- amorphous Al2O3 with 7.2 OH per 100 Å² of surface, reaction PCl3 → PCl2* + Cl*, 1.11 nm² cell: optB88-vdW//r2SCAN+rVV10 (remark: r2SCAN+rVV10 missed its lab check on barriers; a lower path may exist; includes a surface proton's move; one patch of a glass that a learned potential made; the slab has a lower form) energy barrier with respect to the adsorbed state 0.98 eV
- W (110), bare, Mo(C6H6)2 adsorbed on a full inhibitor layer of (dimethylamino)trimethylsilane (bound by SiMe3(NMe2) → SiC5H14N* + ½ H2; 2.0 per nm²), less one molecule per cell,, 1.48 nm² cell, gas at 10 Pa: transition-state theory on rev-vdW-DF2//r2SCAN+rVV10 (remark: not checked against measurements; a structure isn't fully relaxed; with estimated vibrations) base-10 logarithm of the equilibrium fractional coverage of the intact adsorbate at 250 °C, without reactions 0.0
- zinc-blende gallium monophosphide [F-43m, #216], vanadium substitutional on Ga: HSE (remark: this method missed its lab check on levels) FWHM at 300 K of the luminescence from hole capture by a centre of charge -1 0.26 eV
- anatase TiO2 co-doped with 1 Ga substituting for Ti and 1 interstitial Li per 16 formula units, lowest arrangement found, stress-free, space group C2: r2SCAN+rVV10 (remark: not checked against measurements) avg. bond distance for Ti 1.947 Å, length of the shortest bond to any titanium atom 1.865 Å, effective coordination number (ECN) of titanium 6, largest Ti displacement magnitude u_max from ideal positions 0.07 Å, avg. bond distance for Ga 1.967 Å, length of the shortest bond to any gallium atom 1.928 Å
- H-terminated Si(100)-(2×1), one H per dimer atom, etch step (*Si)2(*SiH)SiH + H2(g) → (*Si)2SiH2 + *SiH2 (H2 breaking the Si-Si dimer bond), 1.18 nm² cell: rev-vdW-DF2//r2SCAN+rVV10 (remark: r2SCAN+rVV10 missed its lab check on barriers) reaction barrier with respect to the adsorbed reactant 2.46 eV, ETS − E_separated reactants 2.41 eV, barrier height for the reverse reaction 2.58 eV, overall energy barrier (largest energy rise from any state to any later state) 2.46 eV
- SiCO glass without hydrogen (carbon content 9 at.%, represented by Si42C10O64), reaction Si-O + H2 → Si-H + H-O of one molecule with one Si-O bond, at one 1.61 Å bond picked as typical, with the attacked Si bonded to 4 O, and the leaving O to 2 Si at an angle of 121° to the bond: PBE0-D3(BJ) on r2SCAN+rVV10 geometries (remark: the same calculation in r2SCAN+rVV10 missed its lab check on reaction energies; the glass is a bond-switching model; the attacked bond doesn't fully break) ΔE_rxn (vs. free molecule + empty glass, negative = favourable) 1.49 eV
- C-doped Σ5 (001) twist grain boundary of fcc Rh, interstitial, 1.38 solute atoms per nm²: r²SCAN min. C-Rh interatomic distance, d_min 1.98 Å, net Bader charge of the C solute atom -0.57 e, extra boundary-normal displacement of the grains compared with the clean boundary (positive = expansion) 0.06 Å
- model SiOCH: methylated a-SiO2, 2.8 Si-CH3 nm⁻², 1.4 OH nm⁻², reaction [C2H3O2]* + Ru(EtCp)(NC4H4) → EtCp* + [C2H3O2]Ru(NC4H4) (Ru(EtCp)(NC4H4) = (ethylcyclopentadienyl)(pyrrolyl)ruthenium) at a full inhibitor layer of acetic acid (bound by AcOH + OH* → C2H3O2* + H2O; 0.7 per nm²), 1.45 nm² cell, gas at 10 Pa: transition-state theory on rev-vdW-DF2//r2SCAN+rVV10 (remark: not checked against measurements; a higher saddle may lie on the way; from a constrained structure, not a true saddle; one patch of a glass that a learned potential made; the by-product is still bonded; the constraint may raise the top; the slab may have a lower form; with estimated vibrations) log10 of the net rate per site in s⁻¹ at 150 °C, ignoring competing reactions -40.4, log10 of the net rate per site in s⁻¹ at 250 °C, ignoring competing reactions -33.1, log10 of the net rate per site in s⁻¹ at 350 °C, ignoring competing reactions -28.1
- amorphous Ga-Zn oxide (Ga:Zn = 1:2), O atom (bonded to 1 Ga and 2 Zn at 1.82 to 1.98 Å), defect-free, quenched sample 2: HSE06 on r2SCAN geometries (remark: such values missed their lab check; a learned potential made the glass) ¹⁷O quadrupole coupling constant (C_Q) 4.81 MHz
- a-SiO2/(010) β-Ga2O3 heterostructure, mean line of the regular O atoms inside the amorphous SiO2 in a stack: PBEsol ΔSCF on HSE06 geometries (remark: one small model of the interface; includes this model's interface dipole) core-level O 1s binding energy (from the valence band maximum of β-Ga2O3, calibrated to one measured line) 530.07 eV
- IrH(PF3)4 adsorbed on Si-terminated IrSi(011) (axes b < a < c) precovered with 5.1 Cl per nm², 1.57 nm² cell: RPBE//rev-vdW-DF2 (remark: the same calculation in rev-vdW-DF2 missed its lab check on clean surfaces) adsorption energy, with more negative values meaning stronger binding 0.35 eV
- the gas-phase reaction Ru(hfac)3 + H2O → Ru(OH)(hfac)2 + Hhfac, hfac: hexafluoroacetylacetonato: transition-state theory on ωB97M(2)//PBE0-D3(BJ) (remark: not checked against measurements; the saddle lies below the separated products; a lower saddle may have been missed; the barrier from the reactants' complex may be much higher) log10 of the pseudo-first-order rate constant in s⁻¹ at 100 Pa of co-reactant and 200 °C -9.7, log10 of the pseudo-first-order rate constant in s⁻¹ at 100 Pa of co-reactant and 300 °C -7.6, log10 of the pseudo-first-order rate constant in s⁻¹ at 100 Pa of co-reactant and 400 °C -6.0
- t-Hf0.5Zr0.5O2:Ga (P42/nmc) with 6.25% Ga on the cation sublattice and 1.56% charge-compensating V_O on the O sublattice, clamped to the polar phase's (111) plane at +1% biaxial strain, in its own lowest orientation, one quasi-random Hf15Zr15Ga2O63 cell: DFT-LDA (remark: not checked against measurements; the tetragonal cell is distorted, and is tetragonal only on average) min(apc, bpc, cpc) 5.022 Å, intermediate pseudocubic lattice constant 5.032 Å, longest pseudocubic axis 5.131 Å
- wurtzite MgO with 3 Be for Mg in 16 formula units, lowest arrangement found, stress-free: DFT-LDA (remark: not checked against measurements; the wurtzite cell's phonons weren't tested) energy relative to the rock-salt phase 48.0 meV per formula unit
- gas-phase dissociative electron attachment e⁻ + 4-NCC6H4NH2 → C7H4N (SMILES N#Cc1cc[c]cc1) + NH2⁻, parent molecule: 4-aminobenzonitrile: PBE0-D3(BJ)//ωB97X-D3(BJ) (remark: not checked against measurements) minimum energy thermochemically required for the reaction at 0 K 3.99 eV
- the aqueous equilibrium [Ni(H2O)6]²⁺ + H3SiO4⁻ ⇌ [Ni(H3SiO4)(H2O)5]⁺ + H2O, ligand, in any protonation state: silicate: r2SCAN-D4/SMD//B3LYP-D4 with 12 explicit outer waters (remark: the same calculation in ωB97M-V/SMD missed its lab check; the method's mean absolute error on like measurements is 1.9 log units) log10 of the complex formation constant at 25 °C 3.6
- P42/nmc HfO2 containing 3.12 cation% Si and non-compensating O vacancies on 3.12% of the O sublattice, stress-free, one quasi-random Hf31SiO62 cell: HSE06 on r2SCAN+rVV10 geometries (remark: not checked against measurements) E_HOMO − E_HOMO(polar Pca2_1 phase), anion-aligned -0.41 eV, CBM relative to the polar Pca21 phase's CBM, anion-aligned -0.06 eV
- CF3CCHF + H dissociation channel of the isolated CF3CH=CHF molecule, parent molecule: (E)-1,3,3,3-tetrafluoropropene: PBE0-D3(BJ)//ωB97X-D3(BJ) (remark: not checked against measurements) 0 K bond dissociation energy 4.83 eV
- layer of H(ads) on (Mo,N)-terminated β-Mo2N(001), 1.08 nm² cell: RPBE//rev-vdW-DF2 (remark: not checked against measurements; at best metastable in rev-vdW-DF2) adlayer formation energy per adsorbate at 16.7/nm², with gas-phase H2 as the reference state -0.03 eV, adlayer formation energy per adsorbate at 20.4/nm², with gas-phase H2 as the reference state 0.04 eV, adlayer formation energy per adsorbate at 22.2/nm², with gas-phase H2 as the reference state 0.08 eV, adlayer formation energy per adsorbate at 23.1/nm², with gas-phase H2 as the reference state 0.11 eV
- In2O3 (amorphous), In atom (bonded to 5 O; 3.61 Å from the defect) at an O vacancy (charge +2; the missing O was bonded to 4 In; nearest metals In at 2.3 Å, In at 2.5 Å, In at 2.5 Å, In at 2.6 Å and In at 3.1 Å): r²SCAN (remark: such values missed their lab check, which had only other elements; a learned potential made the glass) indium-115 quadrupolar coupling C_Q -215 MHz, ηQ 0.41
- (001)-oriented polar orthorhombic ZrO2 (space group Pca2_1) between short-circuited (110)-oriented tantalum electrodes, 8 cation planes thick, bcc Ta strained to fit the film, abrupt single-domain model, polarization counted from cubic fluorite: r2SCAN+rVV10 (remark: not checked against measurements) film-center-to-bulk ratio of out-of-plane polarization 107 %
- Co substituting for Si at the coincidence interface of B20 CoSi(001) with O-terminated α-quartz SiO2(0001), one antisite atom per 1.54 nm², matched at 8:7 surface cells, rotated by 0°, SiO2 strained by 2.9% and 1.8%: r²SCAN (remark: not checked against measurements; an idealized interface, with no sites tried inside the SiO2; the partner has distorted; the host has moments that may be an artifact; the interface was relaxed in a higher electronic state; the conductor would break within itself first; the fracture surfaces are metastable; the bare oxygen-rich face may have a lower form) surface segregation energy E_seg^surf relative to the antisite in bulk CoSi, antisite on the CoSi fracture surface (negative if bound) -1.27 eV
- MoSi2 (C11b), (112)[1-10] symmetric tilt GB, Ru on Mo site, one solute atom per 0.82 nm²: GGA-PBEsol (remark: not checked against measurements) Rice-Wang change in work of separation per solute atom, solute at its most stable site on either fracture surface (negative if embrittling) -0.98 eV
- bare TiN(100), ordered monolayer of the phosphonic acid C12H27O3P (R-PO(OH)2 → RPO3* + H2, R = dodecyl), 3.2 molecules per nm², 2 per cell: optB88-vdW on rev-vdW-DF2 geometries (remark: this kind of calculation missed its lab check; such changes were mostly too negative; noisy by about 0.05 eV) work function shift relative to the uncoated surface 0.76 eV
- the aqueous equilibrium [MoO3(OH)]⁻ + C6H6O ⇌ [MoO3(C6H5O)]⁻ + H2O, ligand, in any protonation state: phenolate: LC-ωPBE-D3(BJ)/SMD//B3LYP-D4 with no outer waters (remark: not checked against measurements, and ωB97M-V/SMD's mean absolute error on binding constants is 8.1 log units) log K value for the reaction at 25 °C -2.0
- amorphous phase of MgSiO3, one H2 molecule, at one cell's bottleneck, in a ring of 3 Mg, 3 Si and 6 O atoms, centred 1.1 Å from the nearest atom of the undisturbed glass, closest contact H to O 1.69 Å: PBE0-D3(BJ) on r2SCAN+rVV10 geometries (remark: not checked against measurements; a learned potential made the glass; bonds of the glass change) bottleneck energy of the easiest permeation path through the glass, relative to the permeant in vacuum 1.21 eV, energy barrier for diffusion along the easiest path through the glass (highest point minus lowest-energy site) 1.22 eV
- gas-phase dissociative ionization e⁻ + Ru(Me-amd)2(CO) → Ru(Me-amd)(CO)⁺ + Me-amd + 2 e⁻, Me-amd: N,N'-dimethylacetamidinato: r2SCAN-D4//ωB97X-D3(BJ) (remark: not checked against measurements) minimum energy thermochemically required for the reaction at 0 K 9.97 eV
- surface reaction Ru(CH2CHCHCH)(CO)3_ads → Ru(CO)3_ads + CH2CHCHCH_ads over Ru(0001): RPBE//rev-vdW-DF2 (remark: this method puts whole depositions too far uphill) energy change of the surface reaction, each species adsorbed on its own -0.17 eV
- Cl replacing Al at the coincidence interface between Al3Sc(111) and Ti(0001), solute coverage 1 atom per 0.87 nm², 1:4 coincidence cell, 0° rotation, Ti strained -1.6% and -1.6%: GGA-PBEsol (remark: not checked against measurements; an idealized interface, with no sites tried inside the Ti) solute segregation energy to the energetically preferred site from a substitutional site in bulk Al3Sc (negative if bound) -1.17 eV
- single gas-phase pair of neutral Mn and Nb atoms, lowest electronic state found, head-on collision, by centre-of-mass energy: scalar-relativistic PBE0 (remark: not checked against measurements) classical turning point at 1 eV 1.602 Å, classical turning point at 3 eV 1.509 Å, classical turning point at 10 eV 1.364 Å, classical turning point at 30 eV 1.199 Å, classical turning point at 100 eV 0.988 Å, classical turning point at 300 eV 0.793 Å
- gaseous WCl2Br⁻, quintet, anion of: bromodichlorotungsten: ωB97X-D3(BJ) zero-point energy correction 0.068 eV
- bare (010)-oriented β-Ga2O3 surface, surface Ga atom (bonded to 3 O, and to C of the adsorbate; 0.1 Å below the adsorbate-free surface's top heavy atom) beside reacted hexafluoroacetylacetone (enol) (split into C5HF6O2 (on Ga and O) and H (on O)), coverage 0.73 per nm²: HSE06 ΔSCF on r2SCAN+rVV10 geometries (remark: its lab check passed, but had no case like this; the surface is metastable, as it has a lower form; its calibration, in a metal, may not carry over; other products may be lower) Ga 2p3/2 BE (vs. E_vac of the adsorbate-free surface, one-point calibration to experiment) 1123.50 eV